Calculated properties

With DFT-r2SCAN, we obtain for Y3MgAgAu2Cd2 (Amm2) a Fermi-level DOS projected onto Y 4d orbitals (per eV per Y atom) of 1.23, a Fermi-level DOS projected onto Ag 4d orbitals (per eV per Ag atom) of 0.036, a Fermi-level DOS projected onto Au 5d orbitals (per eV per Au atom) of 0.063 and a Fermi-level DOS projected onto Cd 4d orbitals (per eV per Cd atom) of 0.008.